DFT results

* monoclinic HfO₂, substitutional scandium impurity at the hafnium site next to a substitutional tin impurity at the hafnium site, charge 0, spin 1/2, about C1 symmetry, nucleus: Sc with 7 O at 2.05 to 2.34 Å, part of the defect, 2.19 Å from the atom with the most spin: DD-PBE0 on HSE06 geometries (remark: transition-metal guests' couplings missed their lab check) isotropic component of the ⁴⁵Sc hyperfine interaction -11.8 MHz, axial ⁴⁵Sc HFC parameter b (A_∥ = A_iso + 2b) -0.32 MHz
* GaN, substitutional arsenic impurity at the nitrogen site next to a substitutional scandium impurity at the gallium site, charge +2, spin 1, about Cs symmetry, nucleus: Sc with 4 N at 2.04 to 2.26 Å, 1 As at 2.52 Å and 3 Ga at 2.73 Å, part of the defect, 2.52 Å from the atom with the most spin: PBEsol on HSE06 geometries (remark: transition-metal guests' couplings missed their lab check) isotropic component of the ⁴⁵Sc hyperfine interaction -8.48 MHz, axial ⁴⁵Sc HFC parameter b (A_∥ = A_iso + 2b) -0.86 MHz
* monoclinic ZrO2 [P21/c], Sc on Zr's site next to interstitial H, charge -1, spin 1/2, about C1 symmetry, nucleus: Sc with 7 O at 2.09 to 2.23 Å and 1 H at 2.27 Å, part of the defect, 4.18 Å from the atom with the most spin: DD-PBE0 on HSE06 geometries (remark: transition-metal guests' couplings missed their lab check; this charge is never the stable one) isotropic component of the ⁴⁵Sc hyperfine interaction 1.22 MHz, axial ⁴⁵Sc HFC parameter b (A_∥ = A_iso + 2b) 0.46 MHz